Simulation summary

## LiMgPdSb [F-43m], r2SCAN structure
HSE06 + Boltzmann transport with a constant relaxation time results
remark: the same calculation in r2SCAN missed its lab check on Hall coefficients for a constant mean free path; the lattice has imaginary phonons at 295 K in one or more functionals
ordinary RH (295 K, B → 0): 36.3 ×10⁻¹⁰ m³/C